First-principles data

* Ge(100)-(2×1), with one H on each dimer atom versus amorphous HfO2 with 6.7 OH per nm², initial uptake of tetrakis(dimethylamido)hafnium with no inhibitor, precursor at 10 Pa: transition-state theory on rev-vdW-DF2//r2SCAN+rVV10 (no better than guessing on published processes) (remark: this method missed its lab check on sticking probabilities; first steps on ideal surfaces, not a film's selectivity; one patch of a glass that a learned potential made; this approach missed its lab check on selectivity) base-10 logarithm of the ratio of uptake rates on H-passivated Ge versus HfO2 at 150 °C -2.9, base-10 logarithm of the ratio of uptake rates on H-passivated Ge versus HfO2 at 250 °C -3.6, base-10 logarithm of the ratio of uptake rates on H-passivated Ge versus HfO2 at 350 °C -3.9